DFT results

tetragonal CaRu<sub>2</sub>As<sub>2</sub> (space group I4/mmm, tetragonal) was studied in r²SCAN, where its net magnetization equals 0.00 μB per atom.
hexagonal La<sub>5</sub>Pb<sub>3</sub> (space group P6<sub>3</sub>/mcm, hexagonal) was studied in LDA, where its density equals 8.38 g/cc, its decomposition energy (negative if stable) equals 31 meV per atom and its DOS at E<sub>F</sub> equals 1.55 per eV per atom.
YZr2Ga (space group P4/mmm) was studied in r2SCAN+rVV10, where its formation energy equals -0.23 eV/atom.
The (2-10) surface of Ag8Ga7AlSe8S8 (space group P1) was studied in r²SCAN, where its γ<sub>surf</sub> equals 0.41 J m-2.
Within r²SCAN, the (112) surface of tetragonal Fe<sub>6</sub>AlGe (space group P4/mmm, tetragonal) is found to have a γ<sub>surf</sub> of 1.91 J m-2.
Within RPBE, the (110) surface of orthorhombic Pd<sub>3</sub>Ge<sub>2</sub> (space group Cmcm, orthorhombic) is found to have a γ<sub>surf</sub> of 0.75 J m-2.
The (10-1) surface of monoclinic Sr<sub>3</sub>Ga<sub>2</sub>As<sub>4</sub> (space group C2/c, monoclinic) was studied in r²SCAN, where its ionization potential equals 3.85 eV.
orthorhombic CuPS (space group Pnma, orthorhombic) was studied in the study of doping limits (r2SCAN, against HSE06's band edges), where its n-type pinning energy below the CBM equals -0.20 eV, its p-type pinning level E<sub>pin</sub> − E<sub>VBM</sub> equals -1.56 eV and its doping limit (lesser of n-type and p-type) equals -1.56 eV.